Computed values

According to HISS+SOC, trigonal Cu2 In1 La1 O4 in P3̄m1, trigonal (+1.5% biaxial strain in the (0001) plane) has a volume per atom of 16 Å³ per atom.
At the r²SCAN+D3(BJ)-ATM level, rhombohedral Bi1 La1 O6 Sc2 in R3, rhombohedral shows a volume per atom of 13 Å³ per atom.